Computed values

Task: estimate the r2SCAN result for Na2Pd3O4 in Immm (at 600 K).
Answer: lattice thermal conductivity κL 8.8 W m-1 K-1, isotope-pure lattice thermal conductivity (LTC) 8.9 W m-1 K-1, lattice thermal conductivity at a crystallite size of 100 nm 6.8 W m-1 K-1, lattice thermal diffusivity 2.7 mm²/s, heat capacity at constant volume (Cv) 3.21 MJ/(m³ K) and anharmonic phonon linewidth as a percentage of phonon frequency (weighted by heat capacity) 2.4